DFT results

NbAuAl (P-6m2), Ge substituting for Al, 1 in 12; PET-OMAD-S (machine-learned potential); energy of substitution: 0.4 eV
OsOF3 (Cmcm); optPBE-vdW; calculated band-gap energy: 0.0 eV